Computed values

[DFT-r2SCAN] Ti4VBi2 (I4/mcm): 3d-projected electron count per Ti site in the occupied bands = 2.9, DOS-weighted average of E − EF over occupied Ti 3d states = -1.20 eV, 3d-projected electron count per V site in the occupied bands = 4.0, DOS-weighted average of E − EF over occupied V 3d states = -1.36 eV, 6s-projected electron count per Bi site in the occupied bands = 1.7, DOS-weighted average of E − EF over occupied Bi 6s states = -10.98 eV
[DFT-r2SCAN] Mg9In2Sn (P4/mmm): 5s-projected electron count per In site in the occupied bands = 1.7, DOS-weighted average of E − EF over occupied In 5s states = -5.63 eV, 5p-projected electron count per In site in the occupied bands = 3.6, DOS-weighted average of E − EF over occupied In 5p states = -2.49 eV, 5s-projected electron count per Sn site in the occupied bands = 1.8, DOS-weighted average of E − EF over occupied Sn 5s states = -7.46 eV
[r²SCAN+rVV10] Sr3Sn2As4 (strontium tin arsenide) (C2/c, monoclinic): 5s-projected electron count per Sn site in the occupied bands = 1.3, occupied Sn 5s band centre relative to the VBM = -7.87 eV, 5p-projected electron count per Sn site in the occupied bands = 2.4, 4s-projected electron count per As site in the occupied bands = 1.7, occupied As 4s band centre relative to the VBM = -10.00 eV, 4p-projected electron count per As site in the occupied bands = 4.3
[r²SCAN+rVV10] Sn2OF2 (C2/m, monoclinic): 2p-projected electron count per F site in the occupied bands = 5.6, occupied F 2p band centre relative to the VBM = -4.90 eV
[DFT-r2SCAN] SrSc4S6 (strontium scandium sulfide) (Cmcm, orthorhombic): 3d-projected electron count per Sc site in the occupied bands = 1.8, 3p-projected electron count per S site in the occupied bands = 4.9, DOS-weighted average of E − EF over occupied S 3p states = -4.55 eV
[DFT-r2SCAN] LaIrCu4 (Cmmm): 3d-projected electron count per Cu site in the occupied bands = 9.7, DOS-weighted average of E − EF over occupied Cu 3d states = -3.22 eV
[DFT-r2SCAN] VFeP (vanadium iron phosphide) (Pnma, orthorhombic): 3d-projected electron count per V site in the occupied bands = 4.0, DOS-weighted average of E − EF over occupied V 3d states = -2.43 eV, 3d-projected electron count per Fe site in the occupied bands = 7.0, DOS-weighted average of E − EF over occupied Fe 3d states = -2.21 eV, 3p-projected electron count per P site in the occupied bands = 3.7, DOS-weighted average of E − EF over occupied P 3p states = -5.62 eV
[DFT-r2SCAN] YCoGe2 (yttrium cobalt germanide) (Cmcm, orthorhombic): 4d-projected electron count per Y site in the occupied bands = 2.1, DOS-weighted average of E − EF over occupied Y 4d states = -2.78 eV, 3d-projected electron count per Co site in the occupied bands = 8.0, DOS-weighted average of E − EF over occupied Co 3d states = -1.62 eV, 4s-projected electron count per Ge site in the occupied bands = 1.4, DOS-weighted average of E − EF over occupied Ge 4s states = -9.17 eV
[r²SCAN+rVV10] NbWSeS3 (Pm, monoclinic): 4d-projected electron count per Nb site in the occupied bands = 4.1, 5d-projected electron count per W site in the occupied bands = 4.9, DOS-weighted average of E − EF over occupied W 5d states = -3.09 eV, 4p-projected electron count per Se site in the occupied bands = 4.2, DOS-weighted average of E − EF over occupied Se 4p states = -3.02 eV, 3p-projected electron count per S site in the occupied bands = 4.3
[r²SCAN+rVV10] Tl3La2CeTe6 (thallium lanthanum cerium telluride) (C2/m, monoclinic): 6s-projected electron count per Tl site in the occupied bands = 1.9, occupied Tl 6s band centre relative to the VBM = -4.93 eV, 6p-projected electron count per Tl site in the occupied bands = 1.0, 5d-projected electron count per La site in the occupied bands = 1.8, 4f-projected electron count per La site in the occupied bands = 0.2, occupied La 4f band centre relative to the VBM = -1.53 eV
[r²SCAN+rVV10] RbAuUSe3 (rubidium gold uranium selenide) (Cmcm, orthorhombic): 4p-projected electron count per Rb site in the occupied bands = 6.0, occupied Rb 4p band centre relative to the VBM = -11.22 eV, 5d-projected electron count per Au site in the occupied bands = 9.6, occupied Au 5d band centre relative to the VBM = -4.19 eV, 6d-projected electron count per U site in the occupied bands = 2.4, 5f-projected electron count per U site in the occupied bands = 2.9
[r²SCAN+rVV10] C28H12F4I2N2 (P-1): 2p-projected electron count per C site in the occupied bands = 2.7, occupied C 2p band centre relative to the VBM = -5.36 eV, 1s-projected electron count per H site in the occupied bands = 0.7, occupied H 1s band centre relative to the VBM = -6.31 eV, 2p-projected electron count per N site in the occupied bands = 3.3, occupied N 2p band centre relative to the VBM = -4.00 eV
[DFT-r2SCAN] Mn3Rh2Se8 (C2/m): 3d-projected electron count per Mn site in the occupied bands = 5.3, occupied Mn 3d band centre relative to the VBM = -3.46 eV, 4d-projected electron count per Rh site in the occupied bands = 8.0, occupied Rh 4d band centre relative to the VBM = -2.52 eV, 4p-projected electron count per Se site in the occupied bands = 4.5, occupied Se 4p band centre relative to the VBM = -3.21 eV
[DFT-r2SCAN] ZrFeGa intermetallic (Imma, orthorhombic): 4d-projected electron count per Zr site in the occupied bands = 3.1, DOS-weighted average of E − EF over occupied Zr 4d states = -1.96 eV, 3d-projected electron count per Fe site in the occupied bands = 6.7, DOS-weighted average of E − EF over occupied Fe 3d states = -2.44 eV, 4s-projected electron count per Ga site in the occupied bands = 1.1, DOS-weighted average of E − EF over occupied Ga 4s states = -7.23 eV
[r²SCAN+rVV10] AlTeSe4 (P2/m, monoclinic): 3p-projected electron count per Al site in the occupied bands = 1.8, 5s-projected electron count per Te site in the occupied bands = 1.8, DOS-weighted average of E − EF over occupied Te 5s states = -12.04 eV, 5p-projected electron count per Te site in the occupied bands = 3.2, 4p-projected electron count per Se site in the occupied bands = 4.4, DOS-weighted average of E − EF over occupied Se 4p states = -2.44 eV
[DFT-r2SCAN] Mg2NiPt intermetallic (Cmmm, orthorhombic): 3d-projected electron count per Ni site in the occupied bands = 9.1, DOS-weighted average of E − EF over occupied Ni 3d states = -1.41 eV, 5d-projected electron count per Pt site in the occupied bands = 9.4, DOS-weighted average of E − EF over occupied Pt 5d states = -3.62 eV